Simulation summary

| crystal | symmetry | case | theory | remark | result |
|---|---|---|---|---|---|
| β-Si3N4(0001) with 6.0 NH2 and 6.0 NH per nm² | - | band of the Mo-N stretch of N bonded to Mo and Si (mixed with the Si-N stretch of N bonded to Mo and Si; twist of NH2 bonded to two Si; one mode per cell) at the reacting site after the step N-H* + MoF6 → N-MoF5* + HF, 1.5 nm² cell | r²SCAN+rVV10 | such values missed their lab check in r2SCAN+rVV10; other bonds also changed, which the equation doesn't show; the product may have lower forms | harmonic wavenumber 1107 cm-1 |
| otherwise hydrogen-covered silicon (110) face | - | band of the umbrella of SiH3 bonded to Si (one mode per cell) at the reacting site after the step SiH3CH3(g) → SiH3* + CH3* (at two bonded surface atoms (bare Si and bare Si)), 1.3 nm² per periodic cell | rev-vdW-DF2 | the product may have lower forms | harmonic wavenumber 838 cm-1 |
| OH-terminated α-cristobalite SiO2(101) with 4.9 single Si-OH groups per nm² | - | band of the bend of OH bonded to Si (the highest in wavenumber of 6 such; one mode per cell) at the reacting site before the step Si-O-H* + HfCl4 → Si-O-HfCl3* + HCl (earlier: SiCl4 binds at O-H and loses Cl as HCl, then H2O replaces the grafted group's Cl with OH, releasing HCl (three times)), 1.6 nm² per periodic cell | DFT-PBEsol | such values missed their lab check in r2SCAN+rVV10 | harmonic wavenumber 1309 cm-1 |
| o-HfO2 | Pca21 | nearest-neighbor H_i–Zr_Hf pair, charge +1, C1 symmetry, local vibrational mode: the 3rd highest of 3, a bend or wag of H across its bond to O | HSE06 at r²SCAN's lattice | may lie within the host's longitudinal optical band | harmonic wavenumber 837 cm-1 |
| Ru(0001) (clean) | - | band of the Ru-F stretch of F bonded to Ru and W (mixed with the skeletal bend at W bonded to five F and three Ru; one mode per cell) at the reacting site before the step WF5* → WF4* + F* (earlier: WF6 dissociates at its bond to F), 1.0 nm² per periodic cell | DFT-PBEsol | such values missed their lab check in r2SCAN+rVV10 | harmonic wavenumber 313 cm-1 |
| monoclinic ZrO2 | - | nearest-neighbor Hf_Zr–C_O pair, charge +4, at a 3-fold site of O, C1 symmetry, local vibrational mode: the 2nd highest of 3, an asymmetric O-C-O stretch | HSE06 at r²SCAN's lattice | its lab check passed, but had no case like this; the structure may be metastable in r2SCAN | harmonic wavenumber 1254 cm-1 |
| 4H-SiC | - | nearest-neighbor V_C–Al_Si pair, 4H polytype, charge -2, Cs symmetry, local vibrational mode: the 3rd highest of 3, mostly of atoms other than the defect's Al, in a phonon gap | HSE06 at r²SCAN's lattice | its lab check passed, but had no case like this | harmonic wavenumber 664 cm-1 |
| H-passivated Ge(111) surface with one H bonded to each top-layer Ge | - | band of the symmetric C-H stretch of CH3 bonded to Si (3 modes per cell) at the reacting site after the step Ge-H* + SiMe3(NMe2) → Ge-SiMe3* + HNMe2, 1.2 nm² per periodic cell | r²SCAN+rVV10 | the product may have lower forms | harmonic wavenumber (intensity-weighted mean) 3005 cm-1; anharmonic wavenumber (Morse estimate) 2877 cm-1; harmonic wavenumber with D in place of H 2159 cm-1 |
| uncovered GaN(10-10) | - | band of the symmetric C-H stretch of CH3 bonded to N (8 modes per cell) at the reacting site after the step Hf(NMe2)4 → Hf(NMe2)3* + NMe2*, 1.0 nm² per periodic cell | DFT-PBEsol | the product may have lower forms | harmonic wavenumber (intensity-weighted mean) 2872 cm-1 |
| amorphous InGaZnO4 with 6.9 OH/nm² | - | band of the Al-C stretch of CH3 bonded to Al (mixed with the skeletal bend at Al bonded to C and three O; rock of CH3 bonded to Al; one mode per cell) at the reacting site before the step O-AlMe(OiPr)* + H2O → O-Al(OH)(OiPr)* + CH4 (earlier: AlMe2(OiPr) monomer binds at O-H and loses Me as CH4), 1.2 nm² per periodic cell | DFT-PBEsol | such values missed their lab check in r2SCAN+rVV10; one small patch, and a learned potential made the glass | harmonic wavenumber 661 cm-1 |
| Mo(110) with 0.5 ML O in threefold hollows, (2×1) | - | band of the antisymmetric Mo-O stretch of O bonded to three Mo and Si (the higher in wavenumber of 2 such; one mode per cell) at the reacting site after the step SiMe3(NMe2) → SiMe3* + NMe2*, 1.1 nm² per periodic cell | r²SCAN+rVV10 | such values missed their lab check in r2SCAN+rVV10; the product may have lower forms | harmonic wavenumber 443 cm-1; harmonic wavenumber with D in place of H 429 cm-1 |
| aluminum nitride AlN | - | nearest-neighbor H_i–Ga_Al pair, charge -1, Cs symmetry, local vibrational mode: the highest of 3 | DFT-r2SCAN | - | harmonic wavenumber 1706 cm-1; harmonic wavenumber (D in place of the defect's H) 1226 cm-1 |
| α-Al2O3 | - | nearest-neighbor V_Al–N_O pair, charge -1, C1 symmetry, local vibrational mode: the only one, mainly a stretch of O-N | RPBE at r²SCAN's lattice | its lab check passed, but had no case like this; may lie within the host's longitudinal optical band | harmonic wavenumber 895 cm-1 |
| Ir(111) covered by a quarter monolayer of fcc-hollow O in a (2×2) structure | - | gain peak (mostly the antisymmetric C-H stretch of CH3 bonded to Pt; the higher in wavenumber of 2 such) in the infrared difference spectrum (after less before, reacting groups only, field normal to the surface, 20 cm-1 line width) of the step Pt(MeCp)Me3 → C9H15Pt* + H* (Pt(MeCp)Me3 dissociates at a C-H bond of the ring's methyl), 1.0 nm² per periodic cell | r²SCAN+rVV10 | such values missed their lab check in r2SCAN+rVV10; the product may have lower forms | harmonic wavenumber 3114 cm-1 |